formula  case  functional  remark  quadrupole coupling C_Q of ¹⁷O [MHz]
low-density amorphous structure of InGaZnO4 at 4.75 grams per cubic centimetre  O atom (bonded to 1 In and 2 Ga at 1.86 to 2.12 Å), defect-free, quenched sample 1  r2SCAN with semicore states  such values missed their lab check; a learned potential made the glass  5.04